compound & case & method & remark & core-level N 1s binding-energy shift (relative to the mean line inside the amorphous Si3N4 without the defect) [eV] \\
\hline
Si$_3$N$_4$-covered Si(001) & N atom (bonded to 3 Si at 1.73 to 1.74 Å; 2.8 Å from the defect's centre; 3.7 Å into the amorphous Si3N4 from the other interface) at an N vacancy (charge 0; spin moment 1 μB; 4.3 Å into the amorphous Si3N4 from the interface) in a stack & PBEsol ΔSCF on HSE06 geometries & atoms' shifts narrowly missed their lab check; one small model of the interface; the mean of any spin-split line & 0.05 \\